the gas-phase protolysis Si(CH3)3(N(CH3)2) + HBr → SiBr(CH3)3 + HN(CH3)2 by transition-state theory with Eckart tunneling on PW6B95-D3(BJ)//ωB97X-D3(BJ) (remark: the same calculation in ωB97M-V missed its lab check on rates; overstated, as the saddle lies below the reactants) -> log10 k at 100 °C (high-pressure limit, k in cm³ molecule⁻¹ s⁻¹) -15.5, log10 k at 200 °C (high-pressure limit, k in cm³ molecule⁻¹ s⁻¹) -15.3, log10 k at 300 °C (high-pressure limit, k in cm³ molecule⁻¹ s⁻¹) -15.1, log10 k at 400 °C (high-pressure limit, k in cm³ molecule⁻¹ s⁻¹) -15.0